[PET-OMat-S (machine-learned potential)] La2PdGa (P4/mmm, #123): formation energy = -0.65 eV per atom